additional O atom in a-W36Si14N50, in one cell, at the most stable site, with nearby atoms Si 1.63, W 2.02, W 2.21 Å away / r2SCAN (remark: a learned potential made the glass) / vibration frequency of the softest of the three oxygen modes in a static host 340 cm⁻¹ / O vibrational frequency (host atoms fixed, middle of three modes) 473 cm⁻¹ / O vib. freq. (highest of 3, fixed host) 818 cm⁻¹
O incorporated interstitially just under the mixed Al–Sc termination of Al3Sc(111), the most weakly bound atom of an adsorbed layer of 10.3 O atoms/nm² (9 per cell), with the others left on the surface, most stable site 2.15 to 4.3 Å deep / rev-vdW-DF2 (remark: the layer reconstructs the surface, and other reconstructions may be lower) / lowest of three vibrational eigenfrequencies with only the O atom free to move 352 cm⁻¹ / middle of the three vibrational frequencies of O (host atoms fixed) 459 cm⁻¹ / frozen-host frequency of the hardest of the three vibrational modes of the oxygen atom 485 cm⁻¹
an extra O atom in amorphous MoN, in one cell, at the most stable site, with nearby atoms Mo 2.10, Mo 2.12, Mo 2.21, Mo 2.25, Mo 2.37 Å away / r2SCAN (remark: a most stable site has a host atom moved to another place, and a lower one may have been missed; a learned potential made the glass) / vibration frequency of the softest of the three oxygen modes in a static host 388 cm⁻¹ / O vibrational frequency (host atoms fixed, middle of three modes) 458 cm⁻¹ / O vib. freq. (highest of 3, fixed host) 520 cm⁻¹
O incorporated interstitially just under the mixed Co–Si termination of CoSi(100), 1.3 O atoms/nm², most stable site 2.15 to 4.3 Å deep / rev-vdW-DF2 / lowest of three vibrational eigenfrequencies with only the O atom free to move 504 cm⁻¹ / middle of the three vibrational frequencies of O (host atoms fixed) 604 cm⁻¹ / frozen-host frequency of the hardest of the three vibrational modes of the oxygen atom 614 cm⁻¹
O/NiSi2(111) (Si-terminated surface), 2.0 O atoms/nm², most stable site / rev-vdW-DF2 / lowest of three vibrational eigenfrequencies with only the O atom free to move 167 cm⁻¹ / middle of the three vibrational frequencies of O (host atoms fixed) 240 cm⁻¹ / frozen-host frequency of the hardest of the three vibrational modes of the oxygen atom 743 cm⁻¹
additional O atom in a-TiSi, in one cell, at the most stable site, with nearby atoms Ti 1.92, Ti 1.97, Ti 2.04, Ti 2.05 Å away / r2SCAN (remark: a most stable site has a host atom moved to another place, and a lower one may have been missed; a learned potential made the glass) / vibration frequency of the softest of the three oxygen modes in a static host 340 cm⁻¹ / O vibrational frequency (host atoms fixed, middle of three modes) 384 cm⁻¹ / O vib. freq. (highest of 3, fixed host) 594 cm⁻¹
interstitial O impurity in the subsurface of Ir(211) (stepped), the most weakly bound atom of an adsorbed layer of 9.6 O atoms/nm² (7 per cell), with the others left on the surface, most stable site 2.15 to 4.3 Å deep / rev-vdW-DF2 / lowest of three vibrational eigenfrequencies with only the O atom free to move 624 cm⁻¹ / middle of the three vibrational frequencies of O (host atoms fixed) 626 cm⁻¹ / frozen-host frequency of the hardest of the three vibrational modes of the oxygen atom 631 cm⁻¹
Si-terminated Mo3Si(110) with O at the transition state for inward diffusion, 1.5 O atoms/nm², between its most stable site up to 2.15 Å deep and that 2.15 to 4.3 Å deep / rev-vdW-DF2 / smaller of the two oxygen normal-mode frequencies transverse to the reaction path with the host immobilized 581 cm⁻¹ / higher of the two O vibrational frequencies perpendicular to the path (host atoms fixed) 688 cm⁻¹